Simulation summary

According to r2SCAN+rVV10//rev-vdW-DF2, Cl transfer from adsorbed SiCl2I2 to the Mo/Si-terminated tetragonal MoSi2(110) surface to give SiClI2* and Cl* (remark: the same calculation in rev-vdW-DF2 missed its lab check) has an intrinsic activation energy of the surface step, from the adsorbed reactant of 0.32 eV and an Ea,app (from the gas-phase reactant) of -2.30 eV.
At the r2SCAN+rVV10 level, an S atom (in OS; bonded to O, and to Co and Si of the surface) of reacted SOCl2 (split into OS (on Co and Si) and 2 × Cl (on Co and Si)) on clean Si-Co-Si trilayer-terminated CoSi2(111) (at a coverage of 0.91/nm²) (remark: other products may be lower) shows a length of the S–O bond of 1.68 Å, an adsorbate–surface S–Co bond length of 2.17 Å, an adsorbate–surface S–Si bond length of 2.35 Å and a perpendicular height above the outermost heavy atom of the adsorbate-free substrate of 1.5 Å.